First-principles data

Task: estimate the r²SCAN result for As2 Pd4 Y1 in Cmmm, no. 65.
Answer: L* 77, CIELAB a* 1, CIE 1976 b* coordinate 4 and C*<sub>ab</sub> 4

Q: What does r²SCAN give for Ag3 Ga2 Zn6 in C2/m, no. 12?
A: The L* is 92, the CIELAB a* is 0.00, the CIE 1976 b* coordinate is 0.00 and the C*<sub>ab</sub> is 0.00.

Q: What does r²SCAN give for Au6 Ca1 Sn2 in P4/mmm, no. 123?
A: The L* is 84, the CIELAB a* is -2, the CIE 1976 b* coordinate is 0.00 and the C*<sub>ab</sub> is 2.

Task: estimate the r²SCAN result for Ta2NbFe3 in P4/mmm.
Answer: L* 78, CIELAB a* 1, CIE 1976 b* coordinate -1 and C*<sub>ab</sub> 1